Computed values

Q: What does DFT (r2SCAN) give for NaBa2Mn3O6 (Fmmm)?
A: The largest spin moment on one atom is 3.250 μB.

Q: What does rigid-ion Morse (force field) give for Gd2Sn2O7 (Fd-3m) (-3% biaxial strain in the (001) plane)?
A: The energy relative to the unstrained cell is 25.31 meV/atom and the mean in-plane stress, positive in tension is -10.57 GPa.